Calculated properties

We ran r²SCAN+rVV10 on VAg₂Se₄ (P-42m) and found that its nearest-neighbour bond length d(V–Se) is 2.31 Å and its nearest-neighbour bond length d(Ag–Se) is 2.58 Å.

We ran r²SCAN on SnZn₂Au₈ (C2/m) and found that its nearest-neighbour bond length d(Au–Zn) is 2.57 Å and its nearest-neighbour bond length d(Au–Sn) is 2.85 Å.

We ran r²SCAN on Ca2LaGa3 (Cmmm) and found that its nearest-neighbour bond length d(Ca–Ga) is 3.12 Å and its nearest-neighbour bond length d(La–Ga) is 3.20 Å.

We ran r²SCAN+U on V₂InO₆ (C2) and found that its nearest-neighbour bond length d(V–O) is 1.80 Å and its nearest-neighbour bond length d(In–O) is 2.16 Å.

When CuNaK₄As₂ (P6₃/mmc) is calculated with r²SCAN+rVV10, the nearest-neighbour bond length d(Cu–As) is 2.29 Å, the nearest-neighbour bond length d(Na–Cu) is 3.22 Å and the nearest-neighbour bond length d(K–As) is 3.26 Å.

When Mn₂V₃ (P4/mmm) is calculated with r²SCAN, the nearest-neighbour bond length d(V–Mn) is 2.55 Å and the nearest-neighbour V–V distance is 2.58 Å.

When InCuY₄ (C2/c) is calculated with r²SCAN, the nearest-neighbour bond length d(Y–Cu) is 2.78 Å and the nearest-neighbour bond length d(Y–In) is 3.21 Å.

We ran r²SCAN on Ga₄Ru₅Zr (P4/mmm) and found that its nearest-neighbour bond length d(Ru–Ga) is 2.62 Å and its nearest-neighbour bond length d(Zr–Ru) is 2.74 Å.